1. tetragonal TiNb (I4$_{1}$/amd, No. 141): PBEsol DOS within ~0.4 eV of E$_{F}$ 1.612 states/eV per atom, ΔE relative to the Cmmm configuration -0.146 meV atom⁻¹
2. cubic Sr$_{2}$TiGeO$_{6}$ (Fm$\bar{3}$m, No. 225), at the lattice parameters of Sr$_{2}$HfGeO$_{6}$: PBE (remark: doubtful) directionally averaged hole effective mass (harmonic mean) 1.200 mₑ